First-principles data

- CaCuP (11-20) in P6_3/mmc, #194, 6.0 Å thick: r²SCAN (remark: doubtful: it includes the strain energy of another functional's geometry) surface energy 1.3 J/m2
- Ga2PBi (11-20) in R3m, #160, 6.3 Å thick: GGA-PBE surface energy 0.4 J/m2
- YAlSi in Cmcm, (100) surface, 4.0 Å film: r²SCAN (remark: doubtful: it includes the strain energy of another functional's geometry) surface energy 1.3 J/m2
- potassium fluorotitanate (10-10) in P-3m1, #164, 20.2 Å thick: PET-MAD-S 1.6 (machine-learned potential) surface energy 0.3 J/m2
- gamma-titanium aluminide (110) in P4/mmm, #123, 16.0 Å thick: GGA-PBE surface energy 1.6 J/m2
- orthorhombic nickel monosilicide (110) in Pnma, #62, 7.0 Å thick: MACE-MPA-0 (machine-learned potential) surface energy 1.9 J/m2
- HfTiAg (100) in I4mm, #107, 7.7 Å thick: PET-OMat-S (machine-learned potential) surface energy 1.8 J/m2
- Sn3Ge (001) in C2/c, #15, 4.0 Å thick: GGA-PBEsol surface energy 0.4 J/m2
- roquesite (copper indium sulfide), (110) surface, 3.9 Å thick: PET-OMAD-S (machine-learned potential) surface energy 0.4 J/m2
- AgIn (11-20) in P3m1, #156, 6.2 Å thick: GGA-PBEsol surface energy 0.6 J/m2
- gallium phosphide (110), 9.6 Å thick: PBE+D3(BJ) surface energy 1.0 J/m2; vs measured: surface energy 0.94 J/m² ((110) face, fracture energy, fracture experiments)
- NiFe (100) in Pmmn, #59, 5.0 Å thick: r²SCAN (remark: doubtful: it includes the strain energy of another functional's geometry) surface energy 2.4 J/m2